At the optPBE-vdW level, the (110) surface of Sc5RuAl4 in P4/mmm (9.3 Å film) shows a work function Φ of 3.88 eV. According to r²SCAN-L, the (110) facet of Ag1 Pd8 Te2 in C2/m (7.8 Å thick layer) has a work function Φ of 4.51 eV. At the r²SCAN+SOC level, the (110) surface of Mg3Sc4Ru in P4/mmm (11.4 Å film) shows a work function Φ of 3.56 eV. At the rev-vdW-DF2 level, the (110) facet of Pt1 Rh1 in I41/amd (6.8 Å thick layer) shows a work function Φ of 5.09 eV. According to GGA-PBEsol, the (010) surface of LiP in P21/c (4.9 Å film) (remark: doubtful) has a work function Φ of 4.07 eV. At the GGA-PBEsol level, the (100) facet of MoSi2-type Au2Al (8.3 Å thick layer) shows a work function Φ of 4.59 eV. At the SCAN+rVV10 level, the (11-20) surface of CrWCN in P3m1 (5.6 Å film) shows a work function Φ of 4.81 eV. At the WC level, the (110) surface of Sc2AsSb in P4/mmm (16.9 Å film) shows a work function Φ of 4.44 eV.